Q: What does DFT (r2SCAN) give for YCuZn in Pnma?
A: The states at the Fermi level is 0.63 per eV per atom.